Simulation summary

dissociation of LaBr3⁻ into LaBr2 and Br⁻ in the gas phase by ωB97M-V//ωB97X-D3(BJ) (remark: not checked against measurements) -> dissociation energy at 0 K 3.04 eV
the reaction CH3C(CH3)NCHC* → CH3C(CH2)NCHC* + H* on Si-terminated NiSi2(111) by harmonic transition-state theory on optB88-vdW//rev-vdW-DF2 (remark: the same calculation in rev-vdW-DF2 missed its lab check on barriers) -> log10 of the forward rate constant in s⁻¹ (200 °C) 7.3, log10 of the forward rate constant in s⁻¹ (300 °C) 8.1, log10 of the forward rate constant in s⁻¹ (400 °C) 8.7, log10 of the backward rate constant in s⁻¹ (300 °C, per site at unit coverages) 8.0
AlCl3 adsorbed on Si0.5Ge0.5(100), with OH on each dimer's Si and H on its Ge, on alternate sides of the row, coverage 0.82 per nm², intact by r²SCAN+rVV10 (remark: not checked against measurements; one random arrangement of the alloy; counts from the monomer, though the vapour can be largely dimers) -> adsorption energy (negative if bound) -1.89 eV
gaseous MoOS2, name: oxodisulfidomolybdenum by CCSD(T)//ωB97X-D3(BJ) (remark: not checked against measurements; spin-contaminated) -> vertical ionization energy 9.35 eV
Ru(0001), with a quarter layer of O in hcp hollows (2×2), surface Ru atom (bonded to O and 9 Ru, and to W of the adsorbate; 1.2 Å below the adsorbate-free surface's top heavy atom) beside reacted WOCl4 (split into Cl3OW (on O and Ru) and Cl (on Ru)), coverage 0.99 per nm² by PBEsol ΔSCF on r²SCAN+rVV10 geometries (remark: its lab check passed, but had no case like this; other products may be lower) -> core-level Ru 3d5/2 binding energy (from the Fermi level, calibrated to one measured line) 280.07 eV, core-level Ru 3d5/2 binding-energy shift (relative to the substrate's own line) 0.08 eV
splitting of the Si–Si bond of the SiGe model cluster SiH2(OH)-Si(SiH3)(GeH3)2 with water as both reactant and solvent, 3 further explicit waters, in pure water, direct path with no adduct by ωB97M-V/SMD//B3LYP-D4 (remark: this method missed its lab check) -> Gibbs energy of the reactant complex relative to the separated reactants (25 °C) 16.1 kJ/mol, Gibbs energy of the first transition state relative to the separated reactants (Si-O forms, Si-Si breaks and 2 H transfers, 25 °C) 83.2 kJ/mol, Gibbs energy of the intermediate relative to the separated reactants (with the bond broken and a new group on the center, 25 °C) 55.2 kJ/mol, Gibbs energy of the second transition state relative to the separated reactants (H transfer, 25 °C) 55.6 kJ/mol, Gibbs energy of the product complex relative to the separated reactants (25 °C) -73.6 kJ/mol
ZrO2 with the monoclinic P21/c structure and 6.25% cationic substitution by Ge, clamped to the polar phase's (001) plane at +1% biaxial strain, in its own lowest orientation, one quasi-random Zr30Ge2O64 cell by r²SCAN+rVV10 (remark: not checked against measurements) -> shortest edge of the pseudocubic cell 5.093 Å, middle edge of the pseudocubic cell 5.152 Å, longest edge of the pseudocubic cell 5.349 Å
atomic O adsorbed on Mo(110) precovered with 10.7 CO per nm², 1.12 nm² cell by r²SCAN+rVV10//rev-vdW-DF2 (remark: the same calculation in rev-vdW-DF2 missed its lab check on clean surfaces) -> formation energy (against H2O(g) and H2(g)) -1.15 eV, change in adsorption energy from the clean surface (positive if weaker) 0.76 eV
gaseous Zr(CF3)(OMe)2, name: dimethoxo(trifluoromethyl)zirconium by ωB97M-V//ωB97X-D3(BJ) (remark: not checked against measurements) -> adiabatic ionization energy (the cation is rearranged) 5.13 eV
brookite SnO2, stress-free by PBEsol (remark: the same calculation in r2SCAN+rVV10 missed its lab check; the brookite cell's phonons weren't tested) -> energy relative to the rutile phase 169.2 meV per formula unit
InGaZnO4 (amorphous, quench rate = 270 K/ps), O atom (bonded to 2 Ga and 1 Zn; 3.79 Å from the defect) at an O vacancy (charge 0; the missing O was bonded to 2 In and 1 Ga; nearest metals Ga at 1.1 Å, In at 2.0 Å, In at 3.0 Å, Zn at 3.2 Å and In at 3.6 Å) by LAK on r²SCAN geometries (remark: such values missed their lab check; a learned potential made the glass; includes a lasting rearrangement of the glass) -> quadrupole coupling C_Q of ¹⁷O 4.74 MHz
C2H5 adsorbate on Al3Ta(110), Al-terminated by RPBE//rev-vdW-DF2 (remark: the same calculation in rev-vdW-DF2 missed its lab check) -> formation energy (against CH4(g) and H2(g)) 1.50 eV